## Si dangling bond back-bonded to three O atoms near the SiO2/Si(110) interface, 4.3 Å into the amorphous SiO2 from interface 2, total charge 0, reaction: Si• + H2 → Si-H + H
LC-ωPBE results
remark: one path at one site in one model; the reactants have a lower arrangement; the same calculation in HSE06 missed its lab check
EIS − E(DB⁰) − E(H2, gas): 0.39 eV

## H-covered Ge(110), reaction SiH2(g) + H* → SiH3* (insertion in a surface bond) at a surface Ge atom, 1.36 nm² cell
RPBE//r2SCAN+rVV10 results
remark: not checked against measurements; a structure isn't fully relaxed
reaction energy with the separated reactants as the zero of energy, to the product: -2.44 eV

## gas-phase reaction Mo(NtBu)2(OtBu)2 → Mo(NtBu)2(OtBu) + OtBu
a collision-limit estimate on ωB97M(2)//PBE0-D3(BJ) results
remark: not checked against measurements
log10 of an upper bound on the high-pressure rate constant in s⁻¹ at 200 °C: -22.5
log10 of an upper bound on the high-pressure rate constant in s⁻¹ at 300 °C: -14.7
log10 of an upper bound on the high-pressure rate constant in s⁻¹ at 400 °C: -9.3

## dissociation of adsorbed CH3C(C)CHC(C)CH3 into adsorbed CH3C(C)CHC(C)CH2 and H on Ru(0001)
harmonic transition-state theory on optB88-vdW//rev-vdW-DF2 results
remark: the same calculation in rev-vdW-DF2 missed its lab check on barriers
log10(k1/s⁻¹), forward step, T = 200 °C: 2.4
log10(k1/s⁻¹), forward step, T = 300 °C: 4.2
log10(k1/s⁻¹), forward step, T = 400 °C: 5.5
lg(k_rev/s⁻¹) at 300 °C, site-normalised, unit coverages: 5.4

## α-quartz SiO2 in P3221, iridium-for-silicon substitution (IrSi), charge -3, spin 1, about C1 symmetry, nucleus: O with 1 Si at 1.69 Å and 1 Ir at 1.91 Å, part of the defect, 1.91 Å from the atom with the most spin
PBEsol on HSE06 geometries results
remark: the ground state is unsure; the sign means little, as η is near 1
¹⁷O quadrupole coupling constant: -6.06 MHz

## Ge–O bond cleavage in Ge(OH)3-OGe(OH)3 (a cluster model of GeO2) by H2PO4⁻ in aqueous solution, 3 additional explicit water molecules, 1 M etchant, associative mechanism
ωB97M-V/C-PCM//B3LYP-D4 results
remark: this method missed its lab check; the change with temperature is unreliable
log10 of the Eyring rate constant per bond (s⁻¹) at 80 °C and 1 M etchant: 6.1
log10 of the Eyring rate constant per bond (s⁻¹) at 160 °C and 1 M etchant: 7.3

## β-ZrF4(100) carrying one extra ZrF4 formula unit, reaction Zr* + F* + CH4(g) → Zr(CH3)* + HF(g) at the added Zr atom (originally bonded to 6 F), A = 1.54 nm² per surface cell
rev-vdW-DF2//r2SCAN+rVV10 results
remark: not checked against measurements
reaction energy of the ligand uptake step: 2.37 eV

## polar orthorhombic (Pca21) ZrO2 with Ca on 3.12% of the cation sites and compensating vacancies on 1.56% of the O sites, (001) film at 0% biaxial strain, one quasi-random Zr31CaO63 cell
r2SCAN+rVV10 results
effective coordination number around Ca: 6.0
mean bond length of calcium atoms: 2.300 Å
effective coordination number around Zr: 6.7
mean bond length of zirconium atoms: 2.143 Å
effective coordination number around O: 3.4
mean bond length of oxygen atoms: 2.144 Å

## amorphous indium gallium zinc oxide with an atomic ratio of In:Ga:Zn = 2:2:1, O atom (bonded to 2 In and 2 Ga; 3.13 Å from the defect) at interstitial H (charge -1; as H on metal; nearest metals In at 1.8 Å, In at 2.1 Å, Ga at 3.3 Å, Zn at 3.4 Å and In at 3.6 Å)
r2SCAN results
remark: such values missed their lab check; a learned potential made the glass; usually not the lowest form at this charge
¹⁷O quadrupole coupling C_Q (eQV_zz/h): -3.10 MHz
asymmetry parameter of the nuclear quadrupole interaction: 0.41

## amorphous indium gallium zinc oxide with an atomic ratio of In:Ga:Zn = 3:1:1, In atom (bonded to 5 O; 3.28 Å from the defect) at an O vacancy (charge +2; the missing O was bonded to 3 In; nearest metals In at 2.1 Å, In at 2.2 Å, In at 2.3 Å, In at 3.2 Å and In at 3.3 Å)
LAK on r2SCAN geometries results
remark: such values missed their lab check, which had only other elements; a learned potential made the glass
nuclear quadrupole interaction constant C_Q(¹¹⁵In): -142 MHz

## the aqueous half-reaction [Fe(CN)5(H2O)]²⁻ + e⁻ ⇌ [Fe(CN)5(H2O)]³⁻, ligand, in any protonation state: cyanide
PBE0-D3(BJ)/SMD//B3LYP-D4 with 12 explicit outer waters results
remark: the method's mean absolute error on like measurements is 0.19 V; a species may have a lower form
standard electrode potential relative to the standard hydrogen electrode (SHE): 0.38 V

## CHCHCHC adsorbed on the (110) facet of Mo3Si with Si as the terminating layer
rev-vdW-DF2 results
remark: this method missed its lab check
energy of formation from CH4(g) and H2(g): 4.35 eV